Calculated properties

According to HSE06 hybrid DFT, a (100) film of YMnFeGe2 (about 8 Å thick) (remark: doubtful) has a work function φ of 4.11 eV.
At the rMS-RPBEl level, the (110) surface of Cr-Mn-Ni compound CrMn2Ni (space group Fm-3m) (8.0 Å thick film) (remark: doubtful) shows a work function φ of 4.74 eV.
At the HSE12 level, the (010) surface of Sr2ZnGa2 (space group C2/m) (4.7 Å film) shows a work function φ of 2.61 eV.
At the HSEsol level, a (100) film of barium palladium germanide BaPdGe3 (t ≈ 9 Å, outermost Pd atoms replaced with Rh) shows a work function φ of 3.76 eV.